Nb$_2$TaCN$_2$ in Cm, no. 8 / DFT (PBE) / V/N 11 Å3/atom
TiTaN$_2$ in P$\bar{6}$, no. 174 / PET-OMat-S (machine-learned potential) / elastic modulus C$_{44}$ 149.4 GPa
ordered Sn$_{0.5}$Ge$_{0.5}$Se in Pmc2$_1$, no. 26, uniaxial strain ε = -3% along [100] / HSE06@PBE / calculated E$_{gap}$ 1.0 eV
Cu3Au-type Pt$_3$Mn / r2SCAN meta-GGA (remark: without LO-TO splitting) / maximum zone-center phonon frequency (no LO-TO splitting) 206 cm-1
CoCu2 in Fm-3m / r2SCAN meta-GGA / net magnetization 0.7 μB/atom
SnCrF$_6$ in R$\bar{3}$, no. 148 / CHGNet 0.3.0 (machine-learned potential) / V/N 14 Å3/atom
ordered ZrS$_{1.25}$Se$_{0.25}$Te$_{0.5}$ in P3m1, no. 156, pressurized to 2 GPa / PBE+D3(BJ) / cell parameter a 3.590 Å / ρ$_{calc}$ 5.305 g/cm^3 / mean NN distance 2.616 Å
low quartz (SiO$_2$), uniaxial strain ε = +2% along [0001] / DFT (PBEsol) / CBM effective mass 1.85 m₀; vs measured: SiO2 (amorphous): electron mass = 0.5 m_e (film, tunnelling effective mass, thermally grown thin oxide, Fowler-Nordheim tunnelling)
zinc-blende BP in F$\bar{4}$3m, no. 216 / DFT (PBE) / calculated E$_{gap}$ 1.2 eV; vs measured: band gap = 2.0 eV (298 K)
ordered Mg$_{0.5}$Zn$_{0.5}$Ga$_2$O$_4$ in F$\bar{4}$3m, no. 216 / DFT (PBEsol) / directional harmonic mean hole mass ⟨1/m$_h$*⟩⁻¹ 2.357 m₀
cubic NaBaTiBiO6 in F-43m, cubic, at 12 GPa / DFT (PBE) / V/N 13 Å3/atom
ScInO$_3$ in C2/m, no. 12, pressurized to 5 GPa / DFT (PBEsol) (remark: without LO-TO splitting) / maximum zone-center phonon frequency (no LO-TO splitting) 678 cm-1